Simulation summary

formula & space group & case & theory & remark & result \\
\hline
Sn4BiTe5 & I4/m & - & PET-MAD-S 1.6 (machine-learned potential) & - & bulk modulus K 39 GPa \\
Nb$_4$BC & Fdd2 & - & SG4 & - & electronic DOS in a window of about ±0.4 eV centered on the Fermi energy 0.646 states/eV per atom \\
Na$_2$Fe$_2$OSe$_2$ & I4/mmm & - & r²SCAN & - & bulk modulus K 60 GPa \\
Ca4PAsBr2 & P2/m & neutral Ca vacancy (next to 1 As, 3 Br and 2 P), 32-atom cell, from the pure elements & vdW-DF & doubtful: it includes the strain energy of another functional's geometry & formation enthalpy 4.4 eV \\
D024 TiPt3 & P63/mmc & Cd substituting for Pt (site 1 of 2), 1 in 24 & HSE06 & - & ΔE$_{sub}$ 1.5 eV \\
Zr$_2$VS$_4$Te$_2$ & - & P$_{\mathrm{Te}}$ defect (next to 2 V and 1 Zr) in a sheet, 1 in 6 & PET-OMat-S (machine-learned potential) & - & ΔE$_{sub}$ 0.8 eV \\
La$_3$GaSi (100) & P2$_1$/m & 13.7 Å film & BLYP & doubtful: it includes the strain energy of another functional's geometry & surface formation energy 0.7 J/m² \\
BaCoO3 & Cmcm & (100) surface, 5.7 Å film & r2SCAN+rVV10 & - & net magnetization 0.6 μB/atom \\